First-principles data

Calculations on CsAu2P [Cmcm] with BLYP yield a hole effective mass (harmonic mean over directions) of 0.607 m_0.
Calculations on neutral arsenic on the gallium site (AsGa) (next to 4 Sb) in Ga2Al5As2Sb5 [R3m] (42-site supercell) with TASK yield a calculated largest energy gap near the Fermi level of 0.596 eV and a calculated HOMO-LUMO gap of 0.596 eV.
With DFT-PBEsol, we obtain for a neutral vacancy on the cesium sublattice (VCs) in ordered Cs0.5K0.5O [C2/c] (32-site supercell) (remark: doubtful: the cell's symmetry or starting geometry may have kept it from a lower structure) a maximum spin magnetic moment on a single atom of 0.094 μB.
With HISS, we obtain for BaCaAuO2Cl [P2/m] a hole effective mass (harmonic mean over directions) of 2.666 m_0, a shear modulus (VRH average) of 20.07 GPa, an E_Hill of 53.10 GPa, a maximum zone-centre phonon frequency ω_max of the modelled cell of 628.8 cm^-1, an excess enthalpy over a mechanical mixture of R-3m Ba2AuO2Cl and R-3m Ca2AuO2Cl of 35.78 meV/atom and a VRH Poisson's ratio of 0.323.
Calculations on a substitutional molybdenum impurity at the titanium site (MoTi) in ZrTi2Te6 [P-31m] (substituted fraction x = 1/6) with MACE-MPA-0 (machine-learned potential) (remark: doubtful: it includes the strain energy of another functional's geometry) yield a ΔE_sub of 1.83 eV.
With hybrid DFT (HSE06), we obtain for ordered In0.2Ga0.8P0.2As0.8(0 1 0) [Imm2] (8.1 Å thick film) a calculated smallest valence-to-conduction band gap at the same k-point of 1.828 eV.
Calculations on a neutral Te-on-Pb antisite in PbCdSn2Te4 [P2/m] (32-atom cell, from the pure elements) with hybrid DFT (HSE06) (remark: doubtful: it includes the strain energy of another functional's geometry) yield a defect formation energy of 1.70 eV.
Calculations on a substitutional zinc impurity at the copper site (ZnCu) in BaMgCu2Si2 [P-3m1] (dopant: Zn, 12.5%) with DFT (r2SCAN) yield an a-axis length of 4.190 angstrom, a lattice constant c of 7.774 angstrom, a mean dopant–neighbour distance over the 7 closest atoms of 2.683 angstrom and a change in average atomic volume of 0.834 %.
Calculations on AgPd5Cd2 [I4/mmm] with SevenNet-l3i5 (machine-learned potential) yield a shear modulus (VRH average) of 37.56 GPa, an E_Hill of 102.6 GPa, a maximum zone-centre phonon frequency ω_max of the modelled cell of 183.4 cm^-1, a VRH Poisson's ratio of 0.366, a speed of sound (longitudinal, polycrystalline) of 4.075 km/s and a speed of sound (shear waves, polycrystal) of 1.872 km/s.
With DFT-PBEsol, we obtain for a substitutional ruthenium impurity at the titanium site (RuTi) in L12 TiPt3 [Pm-3m] (substituted fraction x = 1/8) (remark: doubtful) a ΔE_sub of 4.05 eV.
With r2SCAN+SOC, we obtain for the (100) surface of ScHf2Si2 [P4/mbm] (14.0 Å film) a work function of 3.73 eV.
Calculations on a substitutional tin impurity at the magnesium site (SnMg) in Mg2Pt9Ag [P4/mmm] (substituted fraction x = 1/8) with hybrid DFT (HSE06) yield a ΔE_sub of 0.73 eV.